First-principles data

formula	system	functional	remark	result
otherwise hydrogen-terminated Si(111) surface	reaction SiH3CH3(g) → SiH2CH3* + H* (dissociative adsorption) at two neighbouring top atoms (bare Si and bare Si), surface supercell of 1.15 nm²	HSE06-D3(BJ)//r2SCAN+rVV10	r2SCAN+rVV10 missed its lab check on barriers	ΔE‡ (from the adsorbed state) 0.17 eV; ETS relative to separated reactants -0.23 eV; backward reaction barrier 2.45 eV; effective energy barrier (largest climb from any state to any later state on the path) 0.17 eV
amorphous SiO2 with 4.1 OH per nm²	reaction OH* + toluidine → C7H8N* + H2O (toluidine = p-toluidine), 1.45 nm² cell	rev-vdW-DF2//r2SCAN+rVV10	r2SCAN+rVV10 missed its lab check on barriers; one patch of a glass that a learned potential made; the slab has a lower form	barrier height measured from the adsorbed state 1.67 eV; ETS relative to the separated reactants 0.57 eV
otherwise Cl-saturated Si(001)(2×1) containing rebonded SB steps	reaction Br* + H* → HBr(g) (recombinative desorption) at two neighbouring rebonded atoms at a step's foot (Si-Br and Ge-H), surface supercell of 4.73 nm²	HSE06-D3(BJ)//r2SCAN+rVV10	r2SCAN+rVV10 missed its lab check on barriers; the saddle may be that of another motion	Ea 2.32 eV; backward barrier from the adsorbed products 0.06 eV; overall activation energy, largest rise from any state to a later one, with desorption included 2.94 eV